Calculated properties

1. TiWMoCo (Imm2): SCAN+rVV10 net spin moment 0.34 μB/atom
2. MnFe4Co2Ni (I4/mmm): rVV10 net spin moment 2.10 μB/atom